First-principles data

With a collision-limit estimate on r2SCAN-D4//PBE0-D3(BJ), we obtain for the gas-phase reaction Li(iPr-fmd) → Li + iPr-fmd (iPr-fmd: N,N'-diisopropylformamidinato) (remark: not checked against measurements) an upper limit of log10 k∞ (k∞ in s⁻¹) at 200 °C of -22.4, an upper limit of log10 k∞ (k∞ in s⁻¹) at 300 °C of -15.5 and an upper limit of log10 k∞ (k∞ in s⁻¹) at 400 °C of -10.6.

Calculations on the gas-phase reaction Ag(NEtMe) → Ag + NEtMe with a collision-limit estimate on PBE0-D3(BJ) (remark: not checked against measurements) yield an upper limit of log10 k∞ (k∞ in s⁻¹) at 200 °C of 4.7, an upper limit of log10 k∞ (k∞ in s⁻¹) at 300 °C of 6.7 and an upper limit of log10 k∞ (k∞ in s⁻¹) at 400 °C of 8.1.

Calculations on the gas-phase reaction SnMe(OMe)3 → SnMe(OMe)2 + OMe with a collision-limit estimate on ωB97M-V//PBE0-D3(BJ) (remark: not checked against measurements) yield an upper limit of log10 k∞ (k∞ in s⁻¹) at 200 °C of -15.4, an upper limit of log10 k∞ (k∞ in s⁻¹) at 300 °C of -9.3 and an upper limit of log10 k∞ (k∞ in s⁻¹) at 400 °C of -5.0.

Calculations on the gas-phase reaction [GaF]2 → 2 GaF with a collision-limit estimate on r2SCAN-D4//PBE0-D3(BJ) (remark: not checked against measurements) yield an upper limit of log10 k∞ (k∞ in s⁻¹) at 200 °C of 6.0, an upper limit of log10 k∞ (k∞ in s⁻¹) at 300 °C of 7.7 and an upper limit of log10 k∞ (k∞ in s⁻¹) at 400 °C of 9.0.